Simulation summary

## Si–Si bond cleavage in Si(SiH3)F2-SiH3 (a cluster model of silicon) via acid hydrolysis with aqueous H3O⁺, 3 extra explicit H2O, [etchant] = 1 M, associative alternative to the lowest pathway found
r2SCAN-D4/SMD//B3LYP-D4 results
remark: this method missed its lab check; probably too high, as the hydronium must stay beside the bond
overall free-energy barrier ΔG‡ (25 °C, largest climb from the reactants or any earlier minimum): 144.1 kJ mol⁻¹

## silicon nitride wet-etch step in which aqueous HF with HCl breaks the Si-N bond of the model cluster Si(OH)3-NH2, with 3 extra water molecules treated explicitly, 1 mol L⁻¹ preassembled etchant, via an associative pathway
DLPNO-CCSD(T)/CBS//B3LYP-D4 plus ωB97M-V/SMD solvation results
remark: this method missed its lab check; ωB97M-V's Si-N barriers are far below those from measured etch rates
Gibbs energy of activation at 25 °C taken as the largest increase from the reactants or any preceding minimum on or off the reaction path: 20.3 kJ mol⁻¹
log10 k (Eyring, per bond, k in s⁻¹, 25 °C, 1 M preassociated etchant): 9.2

## H3PO4-induced splitting of Si(OSiH3)F2-OSiH3 (SiO2 model cluster) at its Si–O bond under aqueous conditions, plus 3 explicit H2O, etchant conc. 1 M, proceeding associatively
LC-ωPBE-D3(BJ)/SMD//B3LYP-D4 results
remark: this method missed its lab check
overall free-energy barrier ΔG‡ (25 °C, largest climb from the reactants or any earlier minimum): 61.6 kJ mol⁻¹
base-10 logarithm of the per-bond Eyring rate in s⁻¹ at 25 °C and an etchant concentration of 1 mol L⁻¹: 2.0

## the aqueous cleavage of the Si-O bond of Si(OSiH3)(OH)F-OSiH3 (a cluster model of SiO2) by F⁻, 3 further explicit waters, etchant at 1 mol/L, associative path
LC-ωPBE-D3(BJ)/SMD//B3LYP-D4 results
remark: this method missed its lab check
overall free-energy barrier ΔG‡ (25 °C, largest climb from the reactants or any earlier minimum): 80.0 kJ mol⁻¹
base-10 logarithm of the per-bond Eyring rate in s⁻¹ at 25 °C and an etchant concentration of 1 mol L⁻¹: -1.2

## aqueous-phase rupture of the Si–O linkage by the HF/H3O⁺ pair in titanium silicate modeled as the cluster Si(OH)3-OTi(OH)3, with 3 extra water molecules treated explicitly, 1 mol L⁻¹ preassembled etchant, via an associative pathway
r2SCAN-D4/SMD//B3LYP-D4 results
remark: this method missed its lab check; the metal has fewer neighbors than in many solids, so may react far more easily than its film; the metal may hold too few waters; forms with a further bridge, which can be much lower, were left out
overall free-energy barrier ΔG‡ (25 °C, largest climb from the reactants or any earlier minimum): 37.5 kJ mol⁻¹
log10 k (Eyring, per bond, k in s⁻¹, 25 °C, 1 M preassociated etchant): 6.2

## Si-Si bond-breaking attack of OH⁻(aq) on the SiH2(OH)-SiF3 cluster model of silicon, plus 3 explicit H2O, etchant conc. 1 M, proceeding associatively
ωB97M-V/C-PCM//B3LYP-D4 results
remark: this method missed its lab check
overall free-energy barrier ΔG‡ (25 °C, largest climb from the reactants or any earlier minimum): 52.8 kJ mol⁻¹
base-10 logarithm of the per-bond Eyring rate in s⁻¹ at 25 °C and an etchant concentration of 1 mol L⁻¹: 3.6

## HCl-induced splitting of GeH2(SiH3)-OH (SiGe model cluster) at its Ge–O bond under aqueous conditions, with 3 extra water molecules treated explicitly, 1 mol L⁻¹ preassembled etchant, via an associative pathway
DLPNO-CCSD(T)/CBS//B3LYP-D4 plus ωB97M-V/SMD solvation results
remark: this method missed its lab check
overall free-energy barrier ΔG‡ (25 °C, largest climb from the reactants or any earlier minimum): 30.7 kJ mol⁻¹
log10 k (Eyring, per bond, k in s⁻¹, 25 °C, 1 M preassociated etchant): 7.4

## the aqueous oxidation of the Si-Si bond of SiH3-SiH3 (a cluster model of silicon) by HO2⁻, 3 further explicit waters, etchant at 1 mol/L, multistep oxidation
PBE0-D3(BJ)/SMD//B3LYP-D4 results
remark: this method missed its lab check
overall free-energy barrier ΔG‡ (25 °C, largest climb from the reactants or any earlier minimum): 45.0 kJ mol⁻¹
base-10 logarithm of the per-bond Eyring rate in s⁻¹ at 25 °C and an etchant concentration of 1 mol L⁻¹: 4.9